r2SCAN gives monoclinic Ni<sub>4</sub>Au<sub>2</sub>Cu<sub>3</sub> (C2/m) a formation energy of 0.1 eV atom⁻¹.

HSE06 predicts that orthorhombic Ta<sub>2</sub>W<sub>6</sub>NbMo (Amm2) has a formation energy of -0.1 eV atom⁻¹.

HSE06 gives monoclinic La<sub>2</sub>Cu<sub>2</sub>O<sub>5</sub> (C2/m) (remark: doubtful: it includes the strain energy of another functional's geometry) a formation energy of -2.2 eV atom⁻¹.

r2SCAN predicts that Li2MgSnSe4 (Pc) has a formation energy of -1.1 eV atom⁻¹.

PET-OMAD-S (machine-learned potential) gives tetragonal Ag<sub>7</sub>Cu<sub>3</sub> (P4/mmm) a formation energy of 0.0 eV atom⁻¹.

HSE06 predicts that rhombohedral Ba<sub>2</sub>MgAu (R3m) (remark: doubtful: it includes the strain energy of another functional's geometry) has a formation energy of -0.4 eV atom⁻¹.

r2SCAN predicts that tetragonal Rb<sub>2</sub>Hg<sub>2</sub>SnI<sub>4</sub> (I4/mmm) has a formation energy of -1.0 eV atom⁻¹.

PBEsol predicts that rhombohedral Co<sub>2</sub>Cu<sub>2</sub>Al (R-3m) has a formation energy of 0.0 eV atom⁻¹.

PET-OMat-S (machine-learned potential) predicts that Ti2Rh (I4/mmm) has a formation energy of -0.6 eV atom⁻¹.

PET-OMat-S (machine-learned potential) predicts that orthorhombic Rb<sub>2</sub>CuAgHfTe<sub>4</sub> (C222) has a formation energy of -0.7 eV atom⁻¹.

PET-OMAD-S (machine-learned potential) gives trigonal Ti<sub>2</sub>HfCN<sub>2</sub> (P-3m1) a formation energy of -1.6 eV atom⁻¹.

HSE06 predicts that orthorhombic ZrPd<sub>2</sub>Cu (Pmmn) (remark: doubtful: it includes the strain energy of another functional's geometry) has a formation energy of -0.7 eV atom⁻¹.

mBEEF predicts that Al5P3As2 (Cm) (remark: doubtful: it includes the strain energy of another functional's geometry) has a formation energy of -0.7 eV atom⁻¹.

AM05 predicts that monoclinic Na<sub>2</sub>CdSiSe<sub>3</sub>S (Cm) has a formation energy of -0.8 eV atom⁻¹.

PBEsol gives orthorhombic Ti<sub>2</sub>NbPt<sub>3</sub> (Imma) a formation energy of -0.8 eV atom⁻¹.

LDA gives AgHg2GaSeS3 (Cm) (remark: doubtful: it includes the strain energy of another functional's geometry) a formation energy of -0.4 eV atom⁻¹.

r²SCAN+D3(BJ) gives monoclinic ZrTiI<sub>5</sub>Br (Cm) a formation energy of -1.4 eV atom⁻¹.

r2SCAN predicts that rhombohedral HfV<sub>2</sub>MoO<sub>6</sub> (R3) has a formation energy of -2.6 eV atom⁻¹.

SCAN gives NaBeP (P-6m2) (remark: doubtful: it includes the strain energy of another functional's geometry) a formation energy of -0.6 eV atom⁻¹.

r2SCAN predicts that SrZrN2 (Imma) has a formation energy of -1.3 eV atom⁻¹.

LDA gives monoclinic Sr<sub>2</sub>NbN<sub>3</sub> (C2/c) (remark: doubtful: it includes the strain energy of another functional's geometry) a formation energy of -1.3 eV atom⁻¹.

r2SCAN gives tetragonal Ti<sub>4</sub>CuZn (P4/mmm) a formation energy of -0.2 eV atom⁻¹.

MACE-MPA-0 (machine-learned potential) predicts that CuIn6Sb2 (P-62m) has a formation energy of 0.0 eV atom⁻¹.

r²SCAN+D3(BJ)+SOC gives monoclinic Sc<sub>6</sub>Bi<sub>2</sub>SbSe<sub>3</sub> (C2/m) a formation energy of -1.4 eV atom⁻¹.

HSE06 predicts that hexagonal Y<sub>2</sub>Zn<sub>6</sub>Ge<sub>3</sub> (P-62m) (remark: doubtful: it includes the strain energy of another functional's geometry) has a formation energy of -0.4 eV atom⁻¹.

r2SCAN gives tetragonal W<sub>4</sub>Ir<sub>5</sub>Zn (P4/mmm) a formation energy of -0.3 eV atom⁻¹.

SevenNet-l3i5 (machine-learned potential) predicts that orthorhombic Bi<sub>2</sub>As<sub>2</sub>Se<sub>3</sub>O<sub>4</sub> (Amm2) has a formation energy of -0.6 eV atom⁻¹.

r2SCAN gives monoclinic BaIrCu (C2/m) a formation energy of -0.1 eV atom⁻¹.

PBEsol predicts that La2Ni2Ga (P4/mbm) has a formation energy of -0.4 eV atom⁻¹.

RPA@r²SCAN predicts that cubic Ta<sub>3</sub>TiRu<sub>4</sub> (Im-3m) has a formation energy of -0.4 eV atom⁻¹.

SevenNet-l3i5 (machine-learned potential) gives monoclinic KCN<sub>5</sub>O<sub>2</sub> (Cc) a formation energy of -0.2 eV atom⁻¹.

SevenNet-l3i5+D3(BJ) (machine-learned potential) predicts that Ta5Nb3O12 (P1) has a formation energy of -2.3 eV atom⁻¹.